First-principles data

formula; case; theory; remark; mean phonon-defect scattering rate (2 THz) [ns⁻¹]; mean phonon-defect scattering rate (3 THz) [ns⁻¹]; mean phonon-defect scattering rate (4 THz) [ns⁻¹]; mean phonon-defect scattering rate (6 THz) [ns⁻¹]; mean phonon-defect scattering rate (8 THz) [ns⁻¹]; mean phonon-defect scattering rate (12 THz) [ns⁻¹]
beta-SiC; interstitial P, 1×10²⁰ cm⁻³ of defects in the +5 charge state, neglecting phonon-carrier scattering; r2SCAN + T-matrix and Boltzmann transport; "this method missed its lab check on dopants that give free carriers; the defect's scattering is probably a little low"; 0.21; 1.2; 4.1; 29; 190; 220